First-principles data

With PW6B95-D3(BJ)//ωB97X-D3(BJ), we obtain for the oxidative addition IrH(CO)3(g) + NH3(g) → IrH2(NH2)(CO)3(g) (remark: the same calculation in ωB97M-V missed its lab check on activation energies) an enthalpy barrier at 298 K with respect to the free reactants on the singlet potential energy surface of 138.0 kJ/mol.
Calculations on Cu substituting for one Pt atom at a depth of 4.0 Å in Si-terminated PtSi(011) (axes b < a < c) with rev-vdW-DF2 yield a Cu height above the topmost atoms of the clean surface of -3.91 angstrom, a Cu off-centering distance of 0.12 angstrom, a nearest Cu–Si separation of 2.43 angstrom, a nearest Cu–Pt separation of 2.76 angstrom, an atoms-in-molecules (AIM) charge of copper of 0.02 e and a maximum relaxation distance of any host atom of 0.11 angstrom.
With scalar-relativistic r2SCAN, we obtain for an isolated system of one neutral helium atom and one neutral oxygen atom (lowest electronic state found) an energy spacing of the two most stable electronic configurations identified at an interatomic distance of 2.4 Å of 0.06 eV.
With PBEsol (partly with r2SCAN force constants) + T-matrix, we obtain for Y on Si's site in 3C-SiC (F-43m) (charge -1) (remark: not checked against measurements; the defect's scattering is probably a little low; a weak resonance can come from the cell's size; from a small supercell, whose images affect the defect strongly) a resonance frequency for phonon scattering of 4.0 THz.
Calculations on CrI2⁻(g) → CrI(g) + I⁻(g) with ωB97M-V//ωB97X-D3(BJ) (remark: not checked against measurements) yield a dissociation energy at 0 K of 2.44 eV.
With ωB97X-D3(BJ), we obtain for the gas-phase reaction RuO4 + Si(OH)(CH3)(OSiH3)2 → RuO3(OSi(CH3)(OSiH3)2)(OH) (second reactant: a molecular model of a silanol beside a methyl; surface modeled: a low-k organosilicate) a Hirshfeld partial charge on the Ru atom of the first reactant of 1.07 e, a r(H-O) for the reacting bond of reactant 2 of 0.96 angstrom and a Mayer bond order of the reacting H-O bond in the second reactant of 0.93.
Calculations on Cl in place of one Ti atom 2.2 Å below the TiN(100) surface (Cl relaxes off the site) with BEEF-vdW on rescaled rev-vdW-DF2 geometries (remark: the same calculation in rev-vdW-DF2 missed its lab check on pure metals; metastable, as the impurity lies over 1 eV lower away from the site) yield a substitution energy ΔE_sub (Cl source: HCl gas minus 0.5 H2, Ti sink: solid Ti) of 9.33 eV.
With GGA-PBEsol, we obtain for randomly placed Al vacancies in CuAl (C2/m) (12.0 per 100 lattice sites, or 24% of the Al sites) (remark: the lattice partly rebuilt itself on relaxing; a cell changed shape, which a film might not allow; not fully relaxed) a closest Al···Al contact of 2.59 angstrom, a shortest Al–Cu distance of 2.31 angstrom and a closest Cu···Cu contact of 2.33 angstrom.
Calculations on S(i) in cubic Mo (Im-3m, no. 229) (most stable site, S next to 6 Mo, S taken from H2S with release of H2) with r²SCAN (remark: not checked against measurements) yield a solution energy without ZPE correction of 4.17 eV and a heat of solution with zero-point correction of 4.11 eV.
Calculations on an O atom (bonded to 1 In and 3 Zn; 3.64 Å from the defect) at an O vacancy holding one H (charge -1; as H on metal; the missing O was bonded to 2 In, 1 Ga and 1 Zn; nearest metals Zn at 2.1 Å, Ga at 2.2 Å, In at 2.6 Å, Ga at 3.2 Å and In at 3.2 Å) in amorphous InGaZnO4 of low density (4.75 g/cm³) with r²SCAN (remark: such values missed their lab check; a learned potential made the glass; it may ionize in a larger cell; metals trap two of the electrons, and in HSE06 such forms are almost never as stable as charge +1; includes a lasting rearrangement of the glass) yield a ¹⁷O QCC (C_Q) of -1.45 MHz and an EFG tensor asymmetry of 0.79.
With r2SCAN+rVV10, we obtain for cluster of 2 Au atoms on Cu(100) (lowest form found, unreacted with the surface) (remark: this method missed its lab check) an energy gain per atom on clustering of isolated adatoms (positive if clustering is favourable) of 0.07 eV, an energy to remove one atom from the cluster as an isolated adatom of 0.14 eV, a formation energy per atom with respect to bulk metal of -0.03 eV and a binding energy per atom relative to free atoms (positive = bound) of 3.85 eV.
With HSE06 at r2SCAN's lattice, we obtain for the (B(Si) + H(i)) complex in c-Si (charge 0, C3v symmetry, local vibrational mode: the 2nd highest of 3, 2-fold degenerate) a harmonic mode frequency ω (64-site supercell, Brillouin zone sampled at one point) of 673 cm⁻¹.